We ran r2SCAN meta-GGA on an H atom (of a hydroxyl; nearest O at 0.976 and 1.74 Å; its O has Zn at 1.94 Å (which has 4 O), In at 2.33 Å (4 O), In at 2.47 Å (7 O)) at interstitial H (charge -1; as a hydroxyl; nearest metals Zn at 2.4 Å, Zn at 2.5 Å, In at 2.6 Å, In at 2.6 Å and In at 2.8 Å) in amorphous In-Zn oxide (In:Zn = 1:2) (remark: such values missed their lab check, which had only other elements; a learned potential made the glass; it may ionize in a larger cell; metals trap two of the electrons, and in HSE06 such forms are almost never as stable as charge +1; includes a lasting rearrangement of the glass) and found that its quadrupole coupling C_Q of ²H is 0.246 MHz and its field-gradient asymmetry η is 0.06.